Computed values

The (0001) surface of RbHf3N4 in P63mc was studied in DFT (PBEsol), where its surface energy equals 0.37 J/m².

Within r2SCAN+rVV10, SbB3O6 in P212121 is found to have a magnetic moment of 0.00 μB per atom.

NaBa3PS3Br4 in P63 was studied in r2SCAN+rVV10, where its theoretical band gap equals 2.65 eV.

The (001) surface of HoCo2Ga in Pmma was studied in RPBE, where its adsorption energy of H by RPBE equals -0.23 eV, its adsorption energy of N by RPBE equals -0.35 eV and its adsorption energy of H less that of N by RPBE equals 0.12 eV.

ordered In0.5Ga0.5As in F-43m was studied in r2SCAN+rVV10, where its magnetic moment equals 0.00 μB per atom.

Within r2SCAN+rVV10, NaMg3AlTe5 in P213 is found to have a bulk modulus of 29 GPa.

Ti2GeSi in P21/m was studied in r2SCAN meta-GGA, where its density equals 5.32 g/cm³, its energy above competing phases equals 15 meV/atom, its cohesive energy equals 5.19 eV/atom and its states at Fermi level equals 0.24 per eV per atom.

Mg3AsN in I4/mcm was studied in r2SCAN meta-GGA, where its theoretical band gap equals 2.00 eV.

Within r2SCAN meta-GGA, PdSc15O16(SeO3)8 in P1 is found to have a volume of 13.4 Å³ per atom.

Be2Al2O5 in C2221 was studied in HSE06 hybrid DFT, where its theoretical least direct gap equals 8.16 eV, its density equals 3.54 g/cm³ and its energy above competing phases equals 149 meV/atom.

Na2GeSe3 in P21/c was studied in r2SCAN+rVV10, without spin-orbit coupling, at 300 K, where its density-of-states mass of the electrons equals 0.42 mₑ and its density-of-states mass of the holes equals 1.06 mₑ.

KSr4GaAs2Te3 in P42/m was studied in r2SCAN+rVV10, where its shear modulus equals 18 GPa and its Young's modulus equals 46 GPa.

Cu3SeBr2 in Imm2 was studied in r2SCAN meta-GGA, where its bulk modulus equals 52 GPa.

Within r2SCAN meta-GGA, Ba4La16Ni20Sn37Sb3 in Cm is found to have a formation energy of -0.67 eV per atom.

Within r2SCAN meta-GGA, the (10-14) face of corundum-type V2O3 in R-3c is found to have a surface energy of 1.57 J/m².

Pb8Ti15MoO40 in Pm was studied in r2SCANh, where its theoretical band gap equals 1.67 eV.